First-principles data

As1 Ga4 P1 Sb2 [No. 111] by DFT-PBE (remark: without LO-TO splitting) => highest Γ-point phonon frequency 292 cm-1
CdCl2 [Pnnm], on the lattice of CaCl2 by DFT-PBEsol (remark: without LO-TO splitting) => highest Γ-point phonon frequency 240 cm-1
C2 Nb1 Ta1 [No. 174] by PET-MAD-S 1.6 (machine-learned potential) (remark: without LO-TO splitting) => highest Γ-point phonon frequency 757 cm-1
Ge1 O4 Sn1 [No. 65], +3% uniaxial strain along [010], other dimensions held by DFT (LDA) (remark: without LO-TO splitting) => highest Γ-point phonon frequency 759 cm-1
In1 Sc1 Se2 Te1 [No. 160] by PET-OMat-S+D3(BJ) (machine-learned potential) (remark: without LO-TO splitting) => highest Γ-point phonon frequency 246 cm-1
As1 Br1 Ca1 Cd1 [No. 25], at 1 GPa by DFT-PBE (remark: without LO-TO splitting) => highest Γ-point phonon frequency 239 cm-1
YSc2N3 [Cmcm], -0.75% uniaxial strain along [010] by PET-OMat-S (machine-learned potential) (remark: without LO-TO splitting) => highest Γ-point phonon frequency 599 cm-1
Au2 Li1 [No. 164] by SevenNet-l3i5 (machine-learned potential) (remark: without LO-TO splitting) => highest Γ-point phonon frequency 422 cm-1
δ-TiN by AM05 (remark: without LO-TO splitting) => highest Γ-point phonon frequency 536 cm-1
ScYN2 [C2] by DFT-PBE (remark: without LO-TO splitting) => highest Γ-point phonon frequency 594 cm-1
Bi2 O2 Se1 [No. 139], -1.6% biaxial strain in the (001) plane by DFT-PBEsol (remark: without LO-TO splitting) => highest Γ-point phonon frequency 454 cm-1
cubic MoC by DFT (LDA) (remark: without LO-TO splitting) => highest Γ-point phonon frequency 411 cm-1